DFT results

A15 Cr3Ir, Sn at the Ir position, 1/8 substitution | MACE-MPA-0 (machine-learned potential) | substitution energy E_sub: 1.37 eV
Na5PuO6 (C2/m), neutral O vacancy (site 1 of 2), supercell of 36 atoms | HSE06 | calculated HOMO-LUMO energy gap ΔEHL: 1.330 eV | total spin magnetic moment of the cell: 5 μB | highest spin moment of any atom: 2.624 μB
kotulskite (PdTe) | r2SCAN+rVV10 | near-Fermi-level density of states (DOS, window half-width ≈ 0.4 eV): 0.495 states/eV per atom
SrMgPdZn (R3m), Ca at the Sr position, 1/13 substitution | r2SCAN+SOC | near-Fermi-level density of states (DOS, window half-width ≈ 0.4 eV): 0.472 states/eV per atom
CdZnS2(010) surface (Cm), 5.9 Å slab | HISS | calculated minimum direct band gap: 3.490 eV
Rh2Ga5 (P-1), neutral B interstitial, Ga-rich limit, 28-atom supercell | r2SCAN | formation energy E_f: 2.09 eV
Lu2Te3 (R-3) | r2SCAN | lattice constant a: 7.435 Å | unit-cell edge length c: 21.26 Å
MnPtCu2 (I4/mmm) | PET-OMat-S (machine-learned potential) | V/N: 13.4 Å^3/atom
Cu4Sn3SiP8 (C2) | HSE06 | calculated band gap: 0.00 eV
BaMg2As2O8 (R-3), neutral O vacancy (4-fold site), supercell of 52 atoms | r2SCAN | calculated maximum bandgap in the neighbourhood of the Fermi energy: 3.776 eV | calculated HOMO-LUMO energy gap ΔEHL: 3.776 eV
Sn2Te5 (C2/m), (010) surface, 8.6 Å film | PBEsol | surface formation energy: 0.38 J/m2
TiCu6Al6 (C2/m), neutral Cu vacancy (site 1 of 2), 26-atom supercell, referenced to the pure elements | LDA (remark: doubtful: it includes the strain energy of another functional's geometry) | formation energy E_f: 1.37 eV
Sr2SiO4(010) surface (Fddd), 12.7 Å slab | r2SCAN | surface formation energy: 1.22 J/m2
ZrNb3V8 (P3m1) | HSE06 | near-Fermi-level density of states (DOS, window half-width ≈ 0.4 eV): 0.877 states/eV per atom
NbVAu10 (C2/m) | HISS (remark: not the ground state; doubtful) | V/N: 17.6 Å^3/atom
Ta2NbWS8 (Pmm2), As substituting for S (site 4 of 4), 1 in 32 | PET-OMat-S (machine-learned potential) (remark: doubtful: it includes the strain energy of another functional's geometry) | substitution energy E_sub: 2.18 eV